Calculations on electrons in Ca3InP3 (Pnma) with r2SCAN + SOC yield a peak relaxation-time-normalized power factor at 300 K of 5.5 ×10¹⁰ W/(m K² s), a peak relaxation-time-normalized power factor at 600 K of 16 ×10¹⁰ W/(m K² s) and a peak relaxation-time-normalized power factor at 900 K of 25 ×10¹⁰ W/(m K² s).